* Ta2Fe (space group P-3m1): r²SCAN DOS(EF) (with SOC) 0.85 per eV per atom, E_coh (SOC) 6.47 eV per atom
* Sm2Re3Si5 (space group P4/mnc): r²SCAN DOS(EF) (with SOC) 0.36 per eV per atom